{"formula": "Ta8C3N5", "sg": "Pmmm", "case": "Pmmm atomic arrangement with 58% mixed pairs", "xc": "PBE", "length of lattice vector a [Å]": 3.126, "b-axis length [Å]": 4.414, "length of lattice vector c [Å]": 12.78, "calculated density [g cm⁻³]": 14.64, "mean distance to the closest neighbouring atom [Å]": 2.189}
{"formula": "In3GaSe2S2", "sg": "P3m1", "case": "+3% biaxial strain parallel to (0001)", "xc": "PBE+D3(BJ)", "length of lattice vector a [Å]": 4.000, "length of lattice vector c [Å]": 15.82, "calculated density [g cm⁻³]": 4.821, "mean distance to the closest neighbouring atom [Å]": 2.583, "min. S–1NN distance [Å]": 2.473, "longest S–X distance (X = first-shell neighbor) [Å]": 2.560}
{"formula": "Mn2Fe2Co10NiPd", "sg": "I4/mmm", "case": "+1% biaxial strain parallel to (001)", "xc": "PBEsol", "length of lattice vector a [Å]": 5.035, "length of lattice vector c [Å]": 13.74, "calculated density [g cm⁻³]": 9.302, "mean distance to the closest neighbouring atom [Å]": 2.452, "min. Mn–1NN distance [Å]": 2.435, "longest Mn–X distance (X = first-shell neighbor) [Å]": 2.518}
{"formula": "MgZnO2", "sg": "C2", "case": "+1.5% uniaxial strain along [010]", "xc": "PBEsol", "length of lattice vector a [Å]": 4.545, "b-axis length [Å]": 13.81, "length of lattice vector c [Å]": 4.545, "calculated density [g cm⁻³]": 4.251, "mean distance to the closest neighbouring atom [Å]": 1.971, "min. Mg–1NN distance [Å]": 1.966}